Q: What does r2SCAN+rVV10 and r2SCAN give for tetragonal Ag2CdSe4Si in I-42m, tetragonal?
A: The maximum longitudinal piezoelectric stress coefficient is 0.26 C m⁻², the maximum d_33 over all directions is 8.4 pC/N, the maximum shear piezoelectric charge constant is 16.6 pC/N, the abs(d_h) is 0.0 pC/N, the maximum longitudinal piezoelectric voltage coefficient g_33* is 89.9 mV m/N and the square of the maximum thickness-mode electromechanical coupling factor is 0.9 %.

Q: What does r2SCAN+rVV10 and r2SCAN give for Mg2TeS in R3m?
A: The maximum longitudinal piezoelectric stress coefficient is 0.32 C m⁻², the maximum d_33 over all directions is 5.6 pC/N, the maximum shear piezoelectric charge constant is 8.6 pC/N, the abs(d_h) is 1.1 pC/N, the maximum longitudinal piezoelectric voltage coefficient g_33* is 86.8 mV m/N and the square of the maximum thickness-mode electromechanical coupling factor is 2.0 %.

Q: What does r2SCAN+rVV10 and r2SCAN give for Ge2SeS in R3m?
A: The maximum longitudinal piezoelectric stress coefficient is 0.63 C m⁻², the maximum d_33 over all directions is 95.2 pC/N, the maximum shear piezoelectric charge constant is 93.8 pC/N, the abs(d_h) is 52.4 pC/N, the maximum longitudinal piezoelectric voltage coefficient g_33* is 709 mV m/N and the square of the maximum thickness-mode electromechanical coupling factor is 25.3 %.

Q: What does r2SCAN+rVV10 and r2SCAN give for rhombohedral Bi2S2Te in R3m, rhombohedral?
A: The maximum longitudinal piezoelectric stress coefficient is 0.76 C m⁻², the maximum d_33 over all directions is 23.3 pC/N, the maximum shear piezoelectric charge constant is 42.8 pC/N, the abs(d_h) is 16.2 pC/N, the maximum longitudinal piezoelectric voltage coefficient g_33* is 127 mV m/N and the square of the maximum thickness-mode electromechanical coupling factor is 7.3 %.

Task: estimate the r2SCAN+U and HSE06 result for monoclinic LaMnO6SbSr in Pc, monoclinic.
Answer: maximum longitudinal piezoelectric stress coefficient 0.28 C m⁻², maximum d_33 over all directions 1.8 pC/N, maximum shear piezoelectric charge constant 2.7 pC/N, abs(d_h) 0.9 pC/N, maximum longitudinal piezoelectric voltage coefficient g_33* 11.0 mV m/N and square of the maximum thickness-mode electromechanical coupling factor 0.2 %

Q: What does r2SCAN meta-GGA give for cubic Al2Ca3F14Na2 in I213, cubic?
A: The maximum longitudinal piezoelectric stress coefficient is 0.17 C m⁻², the maximum d_33 over all directions is 2.5 pC/N, the maximum shear piezoelectric charge constant is 4.4 pC/N, the abs(d_h) is 0.0 pC/N, the maximum longitudinal piezoelectric voltage coefficient g_33* is 40.5 mV m/N and the square of the maximum thickness-mode electromechanical coupling factor is 0.4 %.

Task: estimate the r2SCAN and HSE06 result for wurtzite-stannite Cu2MnSe4Si.
Answer: maximum longitudinal piezoelectric stress coefficient 0.17 C m⁻², maximum d_33 over all directions 2.4 pC/N, maximum shear piezoelectric charge constant 3.1 pC/N, abs(d_h) 0.3 pC/N, maximum longitudinal piezoelectric voltage coefficient g_33* 29.7 mV m/N and square of the maximum thickness-mode electromechanical coupling factor 0.3 %

Task: estimate the r2SCAN+rVV10 and r2SCAN result for tetragonal ordered Mg0.5Cd0.5SnP2 in I-4, tetragonal.
Answer: maximum longitudinal piezoelectric stress coefficient 0.14 C m⁻², maximum d_33 over all directions 1.8 pC/N, maximum shear piezoelectric charge constant 3.2 pC/N, abs(d_h) 0.0 pC/N, maximum longitudinal piezoelectric voltage coefficient g_33* 17.2 mV m/N and square of the maximum thickness-mode electromechanical coupling factor 0.2 %

Task: estimate the r2SCAN and HSE06 result for hexagonal CoNa6Se4 in P63mc, hexagonal.
Answer: maximum longitudinal piezoelectric stress coefficient 0.46 C m⁻², maximum d_33 over all directions 16.0 pC/N, maximum shear piezoelectric charge constant 18.8 pC/N, abs(d_h) 4.0 pC/N, maximum longitudinal piezoelectric voltage coefficient g_33* 189 mV m/N and square of the maximum thickness-mode electromechanical coupling factor 6.2 %

Task: estimate the r2SCAN meta-GGA result for Ba3SrZn2W2O12 in R3m.
Answer: maximum longitudinal piezoelectric stress coefficient 0.38 C m⁻², maximum d_33 over all directions 2.1 pC/N, maximum shear piezoelectric charge constant 3.7 pC/N, abs(d_h) 0.3 pC/N, maximum longitudinal piezoelectric voltage coefficient g_33* 6.6 mV m/N and square of the maximum thickness-mode electromechanical coupling factor 0.2 %

Q: What does r2SCAN+rVV10 and r2SCAN give for monoclinic ordered CuAlTe1.5S0.5 in C2, monoclinic?
A: The maximum longitudinal piezoelectric stress coefficient is 0.10 C m⁻², the maximum d_33 over all directions is 1.2 pC/N, the maximum shear piezoelectric charge constant is 1.8 pC/N, the abs(d_h) is 0.9 pC/N, the maximum longitudinal piezoelectric voltage coefficient g_33* is 14.4 mV m/N and the square of the maximum thickness-mode electromechanical coupling factor is 0.1 %.

Q: What does r2SCAN+U give for hexagonal Mo3O8Zn2 in P63mc, hexagonal?
A: The maximum longitudinal piezoelectric stress coefficient is 0.20 C m⁻², the maximum d_33 over all directions is 1.0 pC/N, the maximum shear piezoelectric charge constant is 2.2 pC/N, the abs(d_h) is 1.0 pC/N, the maximum longitudinal piezoelectric voltage coefficient g_33* is 8.9 mV m/N and the square of the maximum thickness-mode electromechanical coupling factor is 0.2 %.

Q: What does r2SCAN+rVV10 and HSE06 give for C8H8Br2CoN4 in I4122?
A: The maximum longitudinal piezoelectric stress coefficient is 0.00 C m⁻², the maximum d_33 over all directions is 0.0 pC/N, the abs(d_h) is 0.0 pC/N, the maximum longitudinal piezoelectric voltage coefficient g_33* is 0.0 mV m/N, the square of the maximum thickness-mode electromechanical coupling factor is 0.0 % and the highest thickness-shear piezoelectric coupling K² is 0.1 %.

Task: estimate the r2SCAN meta-GGA result for SrTiSi3O9 in P-6c2.
Answer: maximum longitudinal piezoelectric stress coefficient 0.07 C m⁻², maximum d_33 over all directions 0.6 pC/N, maximum shear piezoelectric charge constant 1.2 pC/N, abs(d_h) 0.0 pC/N, maximum longitudinal piezoelectric voltage coefficient g_33* 6.5 mV m/N and square of the maximum thickness-mode electromechanical coupling factor 0.0 %

Task: estimate the r2SCAN+U and HSE06 result for La3CoO6 in Cmc21.
Answer: maximum longitudinal piezoelectric stress coefficient 0.38 C m⁻², maximum d_33 over all directions 2.0 pC/N, maximum shear piezoelectric charge constant 2.8 pC/N, abs(d_h) 3.4 pC/N, maximum longitudinal piezoelectric voltage coefficient g_33* 12.7 mV m/N and square of the maximum thickness-mode electromechanical coupling factor 0.4 %

Q: What does r2SCAN meta-GGA give for rhombohedral CaGeO12S3 in R3c, rhombohedral?
A: The maximum longitudinal piezoelectric stress coefficient is 0.25 C m⁻², the maximum d_33 over all directions is 3.5 pC/N, the maximum shear piezoelectric charge constant is 3.7 pC/N, the abs(d_h) is 2.4 pC/N, the maximum longitudinal piezoelectric voltage coefficient g_33* is 60.0 mV m/N and the square of the maximum thickness-mode electromechanical coupling factor is 1.2 %.

Q: What does r2SCAN meta-GGA give for rhombohedral bismuth indate in R3c, rhombohedral?
A: The maximum longitudinal piezoelectric stress coefficient is 4.17 C m⁻², the maximum d_33 over all directions is 103 pC/N, the maximum shear piezoelectric charge constant is 195 pC/N, the abs(d_h) is 28.0 pC/N, the maximum longitudinal piezoelectric voltage coefficient g_33* is 142 mV m/N and the square of the maximum thickness-mode electromechanical coupling factor is 36.6 %.

Q: What does r2SCAN meta-GGA give for wurtzstannite copper cadmium germanium sulfide?
A: The maximum longitudinal piezoelectric stress coefficient is 0.30 C m⁻², the maximum d_33 over all directions is 3.4 pC/N, the maximum shear piezoelectric charge constant is 5.5 pC/N, the abs(d_h) is 0.6 pC/N, the maximum longitudinal piezoelectric voltage coefficient g_33* is 35.4 mV m/N and the square of the maximum thickness-mode electromechanical coupling factor is 0.6 %.

Task: estimate the r2SCAN meta-GGA result for monoclinic ordered Ga0.25Al0.75N in Pm, monoclinic.
Answer: maximum longitudinal piezoelectric stress coefficient 1.24 C m⁻², maximum d_33 over all directions 4.0 pC/N, maximum shear piezoelectric charge constant 5.1 pC/N, abs(d_h) 0.5 pC/N, maximum longitudinal piezoelectric voltage coefficient g_33* 44.9 mV m/N and square of the maximum thickness-mode electromechanical coupling factor 4.5 %

Q: What does r2SCAN+rVV10 and r2SCAN give for lithium formate monohydrate (CH3LiO3)?
A: The maximum longitudinal piezoelectric stress coefficient is 0.22 C m⁻², the maximum d_33 over all directions is 8.7 pC/N, the maximum shear piezoelectric charge constant is 15.2 pC/N, the abs(d_h) is 0.4 pC/N, the maximum longitudinal piezoelectric voltage coefficient g_33* is 219 mV m/N and the square of the maximum thickness-mode electromechanical coupling factor is 2.4 %.

Task: estimate the r2SCAN+rVV10 and r2SCAN result for hexagonal ordered W0.25Mo0.75Se0.5S1.5 in P-6m2, hexagonal.
Answer: maximum longitudinal piezoelectric stress coefficient 0.04 C m⁻², maximum d_33 over all directions 0.2 pC/N, maximum shear piezoelectric charge constant 0.5 pC/N, abs(d_h) 0.0 pC/N, maximum longitudinal piezoelectric voltage coefficient g_33* 1.8 mV m/N and square of the maximum thickness-mode electromechanical coupling factor 0.0 %

Q: What does r2SCAN+rVV10 and r2SCAN give for β-mercuric iodate?
A: The maximum longitudinal piezoelectric stress coefficient is 0.63 C m⁻², the maximum d_33 over all directions is 8.2 pC/N, the maximum shear piezoelectric charge constant is 13.9 pC/N, the abs(d_h) is 10.4 pC/N, the maximum longitudinal piezoelectric voltage coefficient g_33* is 65.9 mV m/N and the square of the maximum thickness-mode electromechanical coupling factor is 3.8 %.

Q: What does r2SCAN meta-GGA give for sillenite Bi12O20Ti?
A: The maximum longitudinal piezoelectric stress coefficient is 1.44 C m⁻², the maximum d_33 over all directions is 30.4 pC/N, the maximum shear piezoelectric charge constant is 52.7 pC/N, the abs(d_h) is 0.0 pC/N, the maximum longitudinal piezoelectric voltage coefficient g_33* is 70.1 mV m/N and the square of the maximum thickness-mode electromechanical coupling factor is 5.7 %.

Task: estimate the r2SCAN+rVV10 and r2SCAN result for tetragonal AgInSe4Si in I-4, tetragonal.
Answer: maximum longitudinal piezoelectric stress coefficient 0.22 C m⁻², maximum d_33 over all directions 4.4 pC/N, maximum shear piezoelectric charge constant 8.9 pC/N, abs(d_h) 0.0 pC/N, maximum longitudinal piezoelectric voltage coefficient g_33* 49.0 mV m/N and square of the maximum thickness-mode electromechanical coupling factor 0.7 %

Task: estimate the r2SCAN+rVV10 and r2SCAN result for rhombohedral magnesium telluride in R3m, rhombohedral.
Answer: maximum longitudinal piezoelectric stress coefficient 0.24 C m⁻², maximum d_33 over all directions 6.4 pC/N, maximum shear piezoelectric charge constant 9.8 pC/N, abs(d_h) 0.1 pC/N, maximum longitudinal piezoelectric voltage coefficient g_33* 95.0 mV m/N and square of the maximum thickness-mode electromechanical coupling factor 1.3 %

Task: estimate the r2SCAN meta-GGA result for PtTiO4 in I41md.
Answer: maximum longitudinal piezoelectric stress coefficient 0.49 C m⁻², maximum d_33 over all directions 1.3 pC/N, maximum shear piezoelectric charge constant 2.8 pC/N, abs(d_h) 0.8 pC/N, maximum longitudinal piezoelectric voltage coefficient g_33* 5.6 mV m/N and square of the maximum thickness-mode electromechanical coupling factor 0.2 %

Task: estimate the r2SCAN+rVV10 and r2SCAN result for orthorhombic Ba2GaS5Y in Cmc21, orthorhombic.
Answer: maximum longitudinal piezoelectric stress coefficient 0.13 C m⁻², maximum d_33 over all directions 6.9 pC/N, maximum shear piezoelectric charge constant 12.7 pC/N, abs(d_h) 1.9 pC/N, maximum longitudinal piezoelectric voltage coefficient g_33* 65.5 mV m/N and square of the maximum thickness-mode electromechanical coupling factor 0.2 %

Q: What does r2SCAN+U and HSE06 give for rhombohedral CoO6Rh2Ti in R3, rhombohedral?
A: The maximum longitudinal piezoelectric stress coefficient is 1.40 C m⁻², the maximum d_33 over all directions is 7.1 pC/N, the maximum shear piezoelectric charge constant is 13.3 pC/N, the abs(d_h) is 2.7 pC/N, the maximum longitudinal piezoelectric voltage coefficient g_33* is 47.7 mV m/N and the square of the maximum thickness-mode electromechanical coupling factor is 4.0 %.

Task: estimate the r2SCAN meta-GGA result for cubic ordered In0.75Ga0.25P in P-43m, cubic.
Answer: maximum longitudinal piezoelectric stress coefficient 0.04 C m⁻², maximum d_33 over all directions 0.4 pC/N, maximum shear piezoelectric charge constant 0.7 pC/N, abs(d_h) 0.0 pC/N, maximum longitudinal piezoelectric voltage coefficient g_33* 3.6 mV m/N and square of the maximum thickness-mode electromechanical coupling factor 0.0 %

Q: What does r2SCAN+U and HSE06 give for Cu3CoF8 in P1?
A: The maximum longitudinal piezoelectric stress coefficient is 0.25 C m⁻², the maximum clamped-film piezoelectric constant e_31,f is 0.41 C m⁻² and the maximum thin-film energy harvesting figure of merit is 2.5 GPa.

Task: estimate the r2SCAN+rVV10 and PBEsol+U result for triclinic Ga2MnSe3Te in P1, triclinic.
Answer: maximum longitudinal piezoelectric stress coefficient 0.13 C m⁻², maximum d_33 over all directions 2.1 pC/N, maximum shear piezoelectric charge constant 4.8 pC/N, abs(d_h) 0.3 pC/N, maximum longitudinal piezoelectric voltage coefficient g_33* 22.4 mV m/N and square of the maximum thickness-mode electromechanical coupling factor 0.2 %

Q: What does r2SCAN+rVV10 and r2SCAN give for orthorhombic AgBi2S5Y in Cmc21, orthorhombic?
A: The maximum longitudinal piezoelectric stress coefficient is 1.72 C m⁻², the abs(d_h) is 11.2 pC/N, the maximum longitudinal piezoelectric voltage coefficient g_33* is 231 mV m/N, the square of the maximum thickness-mode electromechanical coupling factor is 13.9 % and the highest thickness-shear piezoelectric coupling K² is 73.8 %.